DFT results

We ran LDA on Sc₂ZrAs₂Se₂ [No. 47] and found that its unit cell dimension a is 5.293 angstrom, its unit cell dimension b is 5.307 angstrom and its lattice parameter c is 5.321 angstrom.
We ran r²SCAN+D3(BJ) on ordered Sn₀.₂₅Si₀.₇₅S₀.₂₅Se₁.₇₅ [No. 1] and found that its average electron effective mass is 1.28 m_0.
We ran PBE on a (10-10)-oriented surface of wurtzite MgTe [No. 186] (thickness t = 7.9 Å) (remark: doubtful: it includes the strain energy of another functional's geometry) and found that its surface energy is 0.3 J/m2.
When a (10-10)-oriented surface of Fe2P-type Pt₂Ge [No. 189] (thickness t = 11.8 Å) is calculated with PBE, the mean NN distance is 2.501 angstrom, the slab thickness d between the centres of the outermost atoms is 10.11 angstrom and the shortest interatomic distance is 2.391 angstrom.
When a (11-20)-oriented surface of CoRhAl₄ [No. 166] (thickness t = 4.1 Å) is calculated with PBE, the surface energy is 1.5 J/m2.
We ran r2SCAN on Pb substituting for Ti in ZrTiN2 [R-3m] (1 in 7) and found that its ΔE_sub is 7.9 eV.
We ran LDA on the (11-20) surface of TaN [P-6m2] (4.4 Å film) and found that its workfunction is 4.4 eV. In the lab, TaN (phase not stated) shows a work function of 4.3 eV (film, approximate, gate metal).
When a sheet of SnGeBi4Te8 [C2/m] (1 layer) is calculated with HSE06@PBE, the calculated VBM–CBM gap is 1.0 eV.
We ran r²SCAN+D3(BJ) on Nb incorporated on the Sn sublattice (next to 6 Se) in ordered SnS₀.₅Se₁.₅ [No. 164] (25% Nb doping) and found that its unit cell dimension a is 3.711 angstrom, its lattice parameter c is 24.53 angstrom, its mean dopant-site bond length (CN = 6) is 2.643 angstrom and its per-atom volume change ΔV/V_0 is -4.079 %.
We ran PBE+D3(BJ) on Sb incorporated on the S sublattice (site 3 of 3) in Hf₂ZrS₃Se₃ [No. 156] (1 out of 12) and found that its unit cell dimension a is 3.677 angstrom, its lattice parameter c is 17.74 angstrom, its mean dopant-site bond length (CN = 3) is 2.900 angstrom and its per-atom volume change ΔV/V_0 is 0.467 %.
When SbVSe₄ [No. 10] is calculated with PBE+D3(BJ) (remark: doubtful: the cell's symmetry or starting geometry may have kept it from a lower structure), the net magnetization is 0.1 μB per atom.
When a sheet of SrBiS2F [P4/nmm] (2 layers) is calculated with HSE06@PBE, the valence band maximum below the vacuum level is 5.4 eV.
When a (100)-oriented surface of GeZrO₄ [No. 65] (thickness t = 13.2 Å) is calculated with MACE-MPA-0 (machine-learned potential), the surface energy is 0.7 J/m2.
We ran AM05 on a neutral N interstitial in ZrGe₅N₈ [No. 166] (28 atoms/cell) (remark: doubtful) and found that its total magnetic moment per cell is 0.248 μ_B and its maximum site-projected spin moment is 0.086 μ_B.
When the neutral C vacancy (site 1 of 2) in TaC [No. 186] (32 atoms/cell) is calculated with PW91, the average DOS within approximately ±0.4 eV of the Fermi level is 0.425 states/eV per atom.
When CsRbGeF₆ [No. 216] is calculated with PBEsol, the ε_∞ (isotropic average) is 1.992, the polarization-averaged long-wavelength refractive index is 1.411 and the signed birefringence (n_ε − n_ω) is 0.000.
When a (11-20)-oriented surface of Ga₂AlP₂As [No. 156] (thickness t = 3.9 Å) is calculated with SevenNet-l3i5 (machine-learned potential), the surface energy is 0.6 J/m2.
We ran TPSS on a (111)-oriented surface of Cs₂ZrI₆ [No. 225] (thickness t = 13.3 Å) and found that its electron affinity (EA) is 3.7 eV.
When a (11-20)-oriented surface of alpha-LiAlO₂ (thickness t = 5.6 Å) is calculated with PBE, the electron affinity (EA) is 2.4 eV.
When rock-salt LuS [No. 225] is calculated with r2SCAN, the average DOS within approximately ±0.4 eV of the Fermi level is 0.388 states/eV per atom.
When MgCd₂Zn₃O₆ [No. 157] is calculated with r²SCAN+D3(BJ)-ATM, the bulk modulus is 130 GPa.
When a (111)-oriented surface of Cu3Au-type Pt₃Cd (thickness t = 6.9 Å) is calculated with vdW-DF-C09, the workfunction is 5.1 eV.
We ran PBEsol on V substituting for W (site 2 of 3) in TiW3Al2C2 [P3m1] (1 in 12) and found that its unit cell dimension a is 2.985 angstrom, its lattice parameter c is 13.49 angstrom, its mean dopant-site bond length (CN = 3) is 2.029 angstrom and its per-atom volume change ΔV/V_0 is -0.572 %.
When a neutral S interstitial in ordered Sn₀.₂₅Ge₀.₇₅S₀.₅Se₀.₅ [No. 6] (32 atoms/cell) is calculated with rVV10, the calculated largest gap near E_F is 0.896 eV and the calculated occupied-unoccupied gap is 0.896 eV.